First-principles data

AlIrLiTa (F-43m) by DFT (r2SCAN) → lattice parameter a 6.128 Å, D_calc 11.75 g cm⁻³, mean nearest-neighbour distance 2.654 Å, minimum distance from Li to its nearest neighbors 2.654 Å, longest Li–neighbour distance in the first coordination sphere 2.654 Å
Au2B2Ba (I4/mmm) by DFT (r2SCAN) → formation energy per atom 0.2 eV atom⁻¹
Nb4Mo (I4/m), -0.5% biaxial strain in the (001) plane by DFT (PBEsol) (remark: without LO-TO splitting) → top zone-centre optical mode 227 1/cm
O2Te (C2) by DFT (PBEsol) (remark: doubtful) → lattice parameter a 7.139 Å